formula; space group; case; functional; remark; result
ZnCu2Ag; P4/mmm; -; DFT (PBEsol); without LO-TO splitting; highest optical phonon frequency at Γ 221 cm⁻¹
ordered ScSbSe₁.₅Te₁.₅; Pm; under 4 GPa; LDA (VWN); -; calculated direct gap E_g,dir 0.374 eV
calcium carbide; I4/mmm; -2.4% biaxial strain parallel to (110); PBE0; -; calculated direct gap E_g,dir 4.208 eV
Sb₃S₃O; P6₃/m; -; MACE-MPA-0 (machine-learned potential); without LO-TO splitting; highest optical phonon frequency at Γ 452 cm⁻¹